Simulation summary

Task: estimate the r2SCAN+rVV10 result for Na3USn2Se6 [C2/m].
Answer: average Na Bader charge 0.86 e, average U Bader charge 1.98 e, average Sn Bader charge 0.98 e and average Se Bader charge -1.09 e